Calculated properties

Task: estimate the DFT-PBEsol result for Hf2TiCo3Ge2Si (Pm).
Answer: mean distance from Ti to its 15 nearest neighbours 2.883 Å and mean distance from Hf to its 15 nearest neighbours 2.907 Å